At the r²SCAN level, In2IrSr [Cmcm, no. 63] shows a root-mean-square Fermi speed ⟨v_F²⟩^(1/2) of 5.77 10⁵ m/s, a ħω_p,a of 4.76 eV, a b-axis plasma energy ħω_p of 2.82 eV and an intraband plasma frequency for c-axis polarisation of 4.50 eV.
According to r²SCAN, Pd2Ca2Ge [Fdd2, no. 43] has a net magnetic moment μ of 0.0 μB per atom.